crystal  system  theory  remark  surface stress f along the 4.99 Å cell axis (f > 0 for tension) [N/m]  in-plane surface stress normal to the 4.99 Å lattice vector (positive = tensile) [N/m]  magnitude of the surface shear stress along the 4.99 Å cell edge [N/m]
a free-standing (0001) film of 4 cation layers cut from α (corundum, R-3c) Ga2O3  indexed on a 5.0 × 5.0 × 13.4 Å cell, bare  r2SCAN+rVV10  not checked against measurements  -2.97  -2.97  0.00